GaTi3N4 in R-3m by r2SCAN -> atomic volume 10 Å³ per atom